* LiHTe (Pmc2_1), under biaxial strain of +2.25% in the (100) plane: DFT-PBEsol length of lattice vector a 6.628 Å, cell parameter along the b axis 4.545 Å, unit-cell parameter c 9.084 Å, crystallographic density Dx 3.290 g/cc, mean nearest-neighbour distance 2.059 Å, minimum distance from Li to its nearest neighbors 2.811 Å
* C6H4N2O4 (P21/c), at 3 GPa: SCAN+rVV10 calculated Eg^dir 2.385 eV